Simulation summary

r2SCAN+rVV10 predicts that a neutral Reᵢ center in PbReF₆ (#148) (32-atom cell, from the pure elements) (remark: doubtful) has a formation energy of 3.92 eV.